Ca2SrCl6 in #189 by vdW-DF2 (remark: doubtful: the cell is unstable against strain in DFT) => C11 -15.88 GPa, C12 119.7 GPa, C13 28.59 GPa, C33 54.09 GPa, C44 20.73 GPa
NaBe4As3 in #123 by GAM (remark: doubtful: the cell is unstable against strain in DFT) => C11 143.8 GPa, C12 -6.61 GPa, C13 15.29 GPa, C33 68.81 GPa, C44 -5.10 GPa
AuPd4 in I4/mmm by EAM (force field) (remark: doubtful: the cell is unstable against strain in DFT) => C11 171.2 GPa, C12 193.1 GPa, C13 163.2 GPa, C33 184.9 GPa, C44 62.54 GPa
CdHfN2 in #166 by DFT-PBEsol (remark: doubtful: the cell is unstable against strain in DFT) => C11 274.8 GPa, C12 76.00 GPa, C13 86.74 GPa, C33 461.5 GPa, C44 -5.17 GPa
NaLaO2 in #160 by DFT-PBEsol (remark: doubtful: the cell is unstable against strain in DFT) => C11 135.4 GPa, C12 77.43 GPa, C13 7.39 GPa, C33 102.4 GPa, C44 -101.5 GPa
InB3N3P in #160 by DFT-PBEsol (remark: doubtful: the cell is unstable against strain in DFT) => C11 212.4 GPa, C12 230.0 GPa, C13 83.11 GPa, C33 578.9 GPa, C44 83.44 GPa
SrMgO2 in #129 by AM05 (remark: doubtful: the cell is unstable against strain in DFT) => C11 -629.3 GPa, C12 908.1 GPa, C13 37.10 GPa, C33 193.9 GPa, C44 46.41 GPa
AuVO3 in R-3 by DFT-PBEsol (remark: doubtful: the cell is unstable against strain in DFT) => C11 195.8 GPa, C12 137.8 GPa, C13 95.08 GPa, C33 151.8 GPa, C44 -29.70 GPa
Na2CdSiSe4 in #82 by PET-OMat-S+D3(BJ) (machine-learned potential) (remark: doubtful: it relaxed to a cell whose proportions differ from the given one's by over 8%) => C11 61.58 GPa, C12 21.73 GPa, C13 25.75 GPa, C33 20.56 GPa, C44 14.69 GPa
AuBiO4 in #82 by DFT-PBEsol (remark: doubtful: the cell is unstable against strain in DFT) => C11 81.62 GPa, C12 -12.29 GPa, C13 29.05 GPa, C33 41.81 GPa, C44 6.90 GPa
Rb2YGaBr6 in #148 by PET-OMAD-S (machine-learned potential) (remark: doubtful: the cell is unstable against strain in DFT) => C11 25.38 GPa, C12 17.84 GPa, C13 11.08 GPa, C33 15.94 GPa, C44 -8.25 GPa
VFeCoSn in #216 by SevenNet-l3i5 (machine-learned potential) => C11 200.0 GPa, C12 160.9 GPa, C44 -1.70 GPa
ZrAuAl2 in P4/mmm by EAM (force field) (remark: doubtful: it relaxed to a cell whose proportions differ from the given one's by over 8%) => C11 100.2 GPa, C12 106.2 GPa, C13 76.47 GPa, C33 88.66 GPa, C44 16.60 GPa
MgZn6In in #187 by DFT-PBEsol (remark: doubtful: the cell is unstable against strain in DFT) => C11 18.05 GPa, C12 109.7 GPa, C13 64.50 GPa, C33 91.08 GPa, C44 0.03 GPa
LiSrZrAu in F-43m by DFT-PBEsol (remark: doubtful: the cell is unstable against strain in DFT) => C11 86.08 GPa, C12 43.55 GPa, C44 -38.75 GPa
Sr2CaI6 in #189 by MACE-MPA-0 (machine-learned potential) => C11 26.18 GPa, C12 35.81 GPa, C13 20.48 GPa, C33 30.80 GPa, C44 12.37 GPa, highest Γ-point phonon frequency of the simulation cell 109.0 cm⁻¹